Q: What does r²SCAN on HSE06 geometries give for the Ru_{Zr} defect in monoclinic ZrO2 (charge 0, spin 1, about C1 symmetry, nucleus: O with 1 Ru at 2.06 Å and 3 Zr at 2.18 to 2.31 Å, 2.06 Å from the atom with the most spin) (remark: in a test radical the isotropic part was over 25% off the all-electron value)?
A: The isotropic ¹⁷O hyperfine coupling a is -8.86 MHz and the axial ¹⁷O hyperfine coupling b (A∥ = a + 2b) is 3.52 MHz.

Q: What does r²SCAN+rVV10 give for Sn(NMe2)4 adsorbed on fluorinated bixbyite Y2O3(111), with 3.1 bridging F per nm² (coverage 0.52 per nm², intact)?
A: The deformation energy of the surface is 0.51 eV, the deformation energy of the adsorbate is 1.31 eV, the interaction energy of the deformed adsorbate and surface is -4.21 eV and the nonlocal dispersion term of the adsorption energy is -0.95 eV.

Q: What does r²SCAN+rVV10//rev-vdW-DF2 give for the surface reaction CH3CH2OH_ads → CH2CH2OH_ads + H_ads on Mo(110) with 8.9 × 10¹⁴ cm⁻² of preadsorbed Cl (simulation cell of 1.12 nm² in the surface plane) (remark: the same calculation in rev-vdW-DF2 missed its lab check on clean surfaces' barriers; the layer rearranges into a higher form than its reference, and a lower one may exist)?
A: The activation barrier from the adsorbed reactant is 1.70 eV, the reverse activation barrier from the separately adsorbed products is 0.77 eV and the energy of the transition state relative to the gas-phase reactant is 1.38 eV.

Q: What does r²SCAN+rVV10 give for the reaction 1/2 Cl2(g) → Cl(surface) on Cl-covered Pd(111) at a coverage of 11.4 Cl atoms/nm², starting from the clean surface (lateral cell area of 0.79 nm²) (remark: this method missed its lab check; a rebuilt layer, which a real surface needn't reach; its electronic state is in doubt; r2SCAN+rVV10's magnetism here may be an artefact)?
A: The mean reaction energy (from zero up to this coverage) is -1.46 eV and the mean reaction energy (from 7.6 per nm² up to this coverage) is -0.96 eV.

Q: What does r²SCAN+rVV10 give for OH on AlN(10-10) with each top-layer Al capped by one F and each top-layer N by one H (molecularly adsorbed at 1.08 per nm²) (remark: a bond of the surface opens)?
A: The net Bader charge on the adsorbate is -0.87 e, the vacuum level shift on adsorption is -1.00 eV and the magnitude of the adsorbate's Hirshfeld spin moment is 0.00 μB.

Task: estimate the binary-encounter-Bethe (BEB) theory on G0W0 levels//ωB97X-D3(BJ) result for gaseous HfF2(NH2) (name: amidodifluorohafnium) (remark: not checked against measurements).
Answer: electron-impact ionization rate coefficient (Maxwellian electrons, kT = 2 eV) 5.4e-16 m³/s, electron-impact ionization rate coefficient (Maxwellian electrons, kT = 3 eV) 2.9e-15 m³/s, electron-impact ionization rate coefficient (Maxwellian electrons, kT = 5 eV) 1.5e-14 m³/s and electron-impact ionization rate coefficient (Maxwellian electrons, kT = 10 eV) 6.7e-14 m³/s

Q: What does r²SCAN molecular dynamics give for one impact of a neutral 25 eV Ne atom on free sheet of graphene (incident along the normal, aimed at a point 0.1 Å from the highest C atom, on a line that passes 0.10 Å from C at the top and 1.36 Å from C at the top, slab at 0 K) (remark: not checked against measurements; one trajectory, not a mean)?
A: The kinetic energy of the reflected Ne is 1.78 eV, the share of its energy that the reflected Ne keeps is 7.1 %, the exit angle of the reflected Ne (from the normal) is 5 degrees and the scattering angle of the reflected Ne (from its incident direction) is 175 degrees.

Task: estimate the r²SCAN-D4/SMD//B3LYP-D4 result for H3PO4-mediated scission of the B–N bond in B(NH2)2–NHB(NH2)2 in water (boron nitride cluster model) (extra explicit waters: 3, etchant: 1 M, mechanism: associative) (remark: this method missed its lab check).
Answer: Gibbs energy of the third intermediate relative to the separated reactants (adduct, 25 °C) -40.8 kJ/mol, Gibbs energy of the fourth transition state relative to the separated reactants (B-N breaks, 25 °C) -14.8 kJ/mol and Gibbs energy of the product complex relative to the separated reactants (25 °C) -108.0 kJ/mol

Task: estimate the LAK with a full core hole on r²SCAN geometries result for an O atom (neighbours Ga at 1.85 Å (which has 4 O), Zn at 1.98 Å (5 O), In at 2.07 Å (4 O)) in a-InGaZnO (In:Ga:Zn = 2:3:1) (quenched sample no. 2, free of defects, convolved with a 1 eV broadening function, energies calibrated on the observed peak of ZnO) (remark: such values missed their lab check; a learned potential made the glass).
Answer: onset of the O K-edge absorption (where the cross-section reaches 0.25 Mb) 532.19 eV, centroid of the O K-edge absorption (over 528 to 548 eV) 538.31 eV, peak energy of the O K-edge absorption (1st of 3 peaks) 533.8 eV, peak energy of the O K-edge absorption (2nd of 3 peaks) 537.6 eV and peak energy of the O K-edge absorption (3rd of 3 peaks) 542.1 eV

Q: What does RPBE//rev-vdW-DF2 give for the reaction Rh(EtCp)(cod)* → Rh(cyclo[C(CHCH3)CHCHCHCH])(cod)* + H* on Rh(211) (cod: 1,5-cyclooctadiene)?
A: The energy of the transition state relative to the gas-phase reactant is 1.03 eV.

Q: What does r²SCAN+rVV10//rev-vdW-DF2 give for the reaction CH3CH2I* → C2H5* + I* on Ru(0001) precovered with 1.9 (EtCp) per nm² (1.59 nm² cell) (remark: the same calculation in rev-vdW-DF2 missed its lab check on clean surfaces' barriers; any barrier to entering the layer is left out; further bonds break past the saddle)?
A: The energy of the transition state relative to the gas-phase reactant is -1.19 eV.

Task: estimate the HSE06 ΔSCF on r²SCAN+rVV10 geometries result for a C atom (bonded to H and 2 C; one of 7 alike) of intact adsorbed MgCp2 on surface-hydroxylated (0001) α-Al2O3 (areal density of bridging OH = 15.3 nm⁻²) (θ = 0.73 nm⁻²) (remark: its lab check passed, but had no case like this; partly dissociated, with a bond stretched by over 18%).
Answer: core-level C 1s binding energy (from the vacuum level of the adsorbate-free surface, calibrated to one measured line) 286.91 eV

Q: What does r2SCAN meta-GGA give for a Mg_{Si}-F_{i} pair in 4H-SiC (4H polytype, charge +1, C1 but nearly Cs symmetry, local vibrational mode: the 4th highest of 5, in a phonon gap) (remark: its lab check passed, but had no case like this; the ground state's spin is unsure)?
A: The isotope shift of the harmonic wavenumber (²⁶Mg in place of ²⁴Mg at the defect's Mg) is -5.7 cm-1 and the isotope shift of the harmonic wavenumber (¹³C in place of ¹²C at a C 1.46 Å from the defect's F) is -7.7 cm-1.

Q: What does HSE06 hybrid DFT give for the Ti_{B} defect in cubic BAs (global-minimum configuration found for each charge state) (remark: not checked against measurements)?
A: The isotropic principal value of the elastic dipole (positive if it expands the crystal) (charge -1, Fermi level at the valence band top) is 18.8 eV.

Task: estimate the HSE06 hybrid DFT result for a Ga_{Si}-V_{Si} pair in zinc-blende SiGe (an ordered alloy, charge 0, spin 1/2, about C1 symmetry, nucleus: Si with 4 Ge at 2.39 to 2.41 Å, 2.4 Å from the atom with the most spin) (remark: the isotropic part lacks core polarization).
Answer: principal ²⁹Si hyperfine value (smallest in size) -2.88 MHz, principal ²⁹Si hyperfine value (middle in size) -5.19 MHz and principal ²⁹Si hyperfine value (largest in size) -17.7 MHz

Q: What does BEEF-vdW on rev-vdW-DF2 geometries give for an ordered monolayer of the alkene C6H12 (Si-H* + R-CH=CH2 → Si-CH2CH2R*, R = butyl) on Si(110), with one H on each top Si atom (3.19 molecules per nm², 2 per cell) (remark: not checked against measurements)?
A: The reaction energy per molecule (from the uncoated surface and the gas, negative if favourable) is -1.32 eV.

Q: What does PBEsol (partly with r²SCAN force constants) + T-matrix and Boltzmann transport give for the F_{O} defect in ZnInGaO4 (space group R3m, no. 160) (ordered model, O site with 1 Ga and 3 Zn neighbors, q = +1, defect density 1e20 cm⁻³, without phonon-carrier scattering) (remark: the same calculation in r2SCAN missed its lab check on dopants that give free carriers; the defect's scattering is probably a little low; the real, disordered material conducts heat much less well)?
A: The mean phonon-defect scattering rate from the force-constant change alone (0.5 THz) is 0.0097 ns⁻¹ and the mean phonon-defect scattering rate from the force-constant change alone (1 THz) is 0.29 ns⁻¹.

Q: What does transition-state theory with Eckart tunneling on CCSD(T)//ωB97X-D3(BJ) give for H + Al(C2H5)3 → H2 + Al(CH3CH)(C2H5)2 (abstraction, gas phase) (remark: this method's rates of abstraction were about tenfold off measurements)?
A: The log10 of the rate constant in cm³ molecule⁻¹ s⁻¹ (100 °C, high-pressure limit) is -12.7, the log10 of the rate constant in cm³ molecule⁻¹ s⁻¹ (200 °C, high-pressure limit) is -12.2, the log10 of the rate constant in cm³ molecule⁻¹ s⁻¹ (300 °C, high-pressure limit) is -11.8 and the log10 of the rate constant in cm³ molecule⁻¹ s⁻¹ (400 °C, high-pressure limit) is -11.5.

Task: estimate the RPBE//r²SCAN+rVV10 result for the reaction La(acnac)2* + Cl* + Hacnac(g) → La(acnac)3* + HCl(g) (acnac = 4-iminopent-2-en-2-olate) at a top La atom (originally bonded to 8 Cl) on LaCl3(10-10) (1.96 nm² cell) (remark: not checked against measurements; a state may be metastable).
Answer: reaction energy of the ligand's uptake 1.22 eV

Q: What does HISS give for interstitial H near Si3N4-covered polar faces of Al0.25Ga0.75N (interface 2: Si3N4 on N-face Al0.25Ga0.75N(000-1), distance into amorphous Si3N4: 5.7 Å, coordination at charge +1: 1 N, at charge -1: 1 Si) (remark: one site in one model; one charge is only metastable; its rebonding leaves an atom further out short of a bond; the H stays a proton, with its electrons on the stack's own atoms; the same calculation in HSE06 missed its lab check)?
A: The transition level above valence band of Al0.25Ga0.75N (+1/0) is 4.97 eV.

Q: What does DFT (PBEsol) give for the band of the bend of OH bonded to Si (one mode per cell) at the reacting site after the step O-H* + Hf(NEt2)4 → O-Hf(NEt2)3* + HNEt2 on SiO2(101) (α-cristobalite, 4.9 single silanols/nm²) (lateral cell size 1.6 nm²) (remark: such values missed their lab check in r2SCAN+rVV10; the product may have lower forms)?
A: The harmonic wavenumber is 1295 cm-1.

Task: estimate the RPBE//r²SCAN+rVV10 result for the ligand transfer F* + SnCl4 → Cl* + SnFCl3, which hands Cl to a top Hf atom (originally bonded to 5 F and 3 O) on fluorinated monoclinic HfO2(-111), with 18.3 F per nm² (1.31 nm² cell) (remark: r2SCAN+rVV10 missed its lab check on barriers; a higher saddle may lie on the way; a lower path may exist; the saddle may be that of another motion; the starting site has a lower form; the surface is metastable, as it has a lower form).
Answer: activation barrier (from the adsorbed state) 1.11 eV, transition-state energy (relative to the separated reactants) 1.50 eV and reverse barrier (from the adsorbed products) 0.27 eV

Task: estimate the r2SCAN meta-GGA result for an In atom (neighbours O at 2.06, 2.10, 2.11, 2.17 and 2.19 Å; nearest metal Zn at 3.17 Å; 2.39 Å from the defect) at an O vacancy (charge +2; the missing O was bonded to 2 In and 1 Zn; nearest metals In at 2.4 Å, Zn at 2.6 Å, In at 2.8 Å, In at 3.0 Å and In at 3.1 Å) in amorphous In-Zn oxide (In:Zn = 2:1) (remark: such values missed their lab check, which had only other elements; a learned potential made the glass; the sign means little, as η is near 1).
Answer: quadrupole coupling C_Q of ¹¹⁵In -247 MHz and field-gradient asymmetry η 0.93

Q: What does transition-state theory on r²SCAN+rVV10 give for Pt/wurtzite ZnO(10-10) (single adatom, bare surface) (remark: this method missed its lab check on barriers; the adatom is metastable, as it's lower once it enters or rearranges the surface)?
A: The rate per path of hopping in the easiest direction (25 °C) is 1100 s⁻¹, the rate per path of hopping in the easiest direction (100 °C) is 69000 s⁻¹, the rate per path of hopping in the easiest direction (250 °C) is 7.6e+06 s⁻¹ and the rate per path of hopping in the easiest direction (400 °C) is 1e+08 s⁻¹.

Q: What does HSE06 (partly with r²SCAN force constants) + T-matrix and Boltzmann transport give for the As_{i} defect in zinc-blende BP (space group F-43m, no. 216) (charge state +1, free-carrier scattering neglected, defect concentration 1 × 10²⁰ cm⁻³) (remark: the same calculation in r2SCAN missed its lab check on dopants that give free carriers; from a small supercell, whose images affect the defect strongly)?
A: The mean phonon-defect scattering rate from the force-constant change alone (1.5 THz) is 0.25 ns⁻¹, the mean phonon-defect scattering rate from the force-constant change alone (2 THz) is 0.92 ns⁻¹, the mean phonon-defect scattering rate from the force-constant change alone (3 THz) is 7.8 ns⁻¹, the mean phonon-defect scattering rate from the force-constant change alone (4 THz) is 96 ns⁻¹, the mean phonon-defect scattering rate from the force-constant change alone (6 THz) is 160 ns⁻¹ and the mean phonon-defect scattering rate from the force-constant change alone (8 THz) is 130 ns⁻¹.

Q: What does r2SCAN meta-GGA give for an Al_{Zr}-Y_{Zr} pair in HfZrO4 (space group Pc, no. 7) (polar orthorhombic phase, Hf and Zr in alternate (001) planes, charge 0, atom: O with 1 O at 1.50 Å, 1 Al at 1.88 Å and 1 Hf at 2.31 Å, 1.9 Å from the defect)?
A: The Bader charge of O (ground state) is -0.79 e and the change in the Bader charge of O (from the perfect crystal) is 0.53 e.

Q: What does HSE06 hybrid DFT give for the V_O + 2H defect close to the interface of SiO2 on the polar faces of Al0.25Ga0.75N (amorphous SiO2 on Al0.25Ga0.75N(0001) (metal polarity), interface 1, 1.0 Å into the SiO2) (remark: one site in one model; includes a wider rearrangement of the stack; the passivant doesn't stay bonded at the defect; not checked against measurements)?
A: The binding energy (positive if bound) relative to 2 free H atoms (Fermi level at the VBM of Al0.25Ga0.75N) is 8.27 eV.

Task: estimate the binary-encounter-Bethe (BEB) theory on G0W0 levels//ωB97X-D3(BJ) result for gaseous BH(NH3) (name: amminehydridoboron) (remark: not checked against measurements; a ground state's spin is unsure).
Answer: total electron-impact ionization cross section at 50 eV 7.03 Å², total electron-impact ionization cross section at 70 eV 7.02 Å², total electron-impact ionization cross section at 100 eV 6.54 Å², total electron-impact ionization cross section at 200 eV 4.91 Å², total electron-impact ionization cross section at 500 eV 2.78 Å² and total electron-impact ionization cross section at 1000 eV 1.67 Å²

Task: estimate the ωB97M-V//ωB97X-D3(BJ) result for the MoOCl3···SiF2 reactant complex on the gas-phase insertion pathway to MoO(SiClF2)Cl2 (calculated as a doublet) (remark: not checked against measurements).
Answer: enthalpy at 298 K relative to the separated reactants -50.8 kJ/mol

Q: What does r²SCAN+rVV10 give for ZnO in the NaCl (B1) structure with 8.33% gallium on the metal sites and compensating metal vacancies on 4.17% of them (no applied stress, one SQS realization with cell contents Zn42Ga4O48)?
A: The volume per cation site is 19.11 Å³.

Q: What does r²SCAN + T-matrix and Boltzmann transport give for the Cr_{Mg} defect in MgO (neutral defect with 4 unpaired electrons, concentration 1 × 10²⁰ cm⁻³) (remark: this method missed its lab check; leaves out scattering by the defect's spin or reorientation; may not be converged in the phonon mesh)?
A: The lattice thermal conductivity at 200 K is 57.9 W/(m K), the lattice thermal conductivity at 400 K is 31.3 W/(m K) and the lattice thermal conductivity at 600 K is 20.6 W/(m K).

Task: estimate the LC-ωPBE-D3(BJ)/SMD//B3LYP-D4 result for aqueous Si-O bond scission in Si(CH3)2(OH)-OSiH3 (low-k OSG cluster model) by 2 HF (explicit solvation by 3 extra waters, 1 molar etchant in preassociated form, associative channel) (remark: this method missed its lab check; the change with temperature is unreliable).
Answer: log10 of the Eyring rate per bond in s⁻¹ (80 °C, 1 mol/L of preassociated etchant) -0.4